Simulation summary

formula & space group & case & functional & result \\
\hline
rhombohedral Mg$_4$ScHf$_3$N$_8$ & R$\bar{3}$m, rhombohedral & - & r²SCAN & energy of formation -1.58 eV/atom \\
(210)-oriented cubic Zr$_2$W$_3$Re surface & P4$_3$32, cubic & - & r²SCAN & work function 3.69 eV \\
trigonal Pb$_2$CdS$_3$ & P3m1, trigonal & - & r²SCAN & electronic permittivity by r2SCAN 11.55 \\
hexagonal CuMo$_2$N$_3$ & P$\bar{6}$m2, hexagonal & compare: mixture & LDA & volume in LDA 10.28 Å³ per atom; formation energy in LDA -0.635 eV per atom \\
monoclinic Ga$_5$O$_7$ & Pc, monoclinic & - & HSE & computed least direct gap 3.73 eV; computed band gap with spin-orbit coupling 3.73 eV \\
Pb19Ti6RuO14I36 & P3 & - & r²SCAN & volume 36.3 Å³/atom \\
rhombohedral Bi$_3$In$_4$Te$_7$ & R$\bar{3}$m, rhombohedral & - & r2SCAN+rVV10 & density 7.25 g/cm³; energy above competing phases 48 meV/atom; cohesive energy 2.83 eV/atom; states at Fermi level 0.38 per eV per atom \\
hexagonal Be$_3$Al$_2$N$_4$ & P6$_3$/mmc, hexagonal & point defect F$_\text{N}$ & the study of a defect (r2SCAN, against HSE06's band edges) & defect's formation energy in mid-gap, under the growth that favours it 0.48 eV \\